| compound | system | theory | remark | energy relative to the polar Pca21 film [meV per formula unit] |
|---|---|---|---|---|
| polar orthorhombic ZrO2 (space group 29) with cation-site Sc at 12.5% and compensating O vacancies on 3.12% of the O sublattice | Zr28Sc4O62 SQS supercell, one configuration, matched to the polar phase's (001) plane at 0% biaxial strain, own lowest-energy orientation | r²SCAN | not checked against measurements | 0.0 |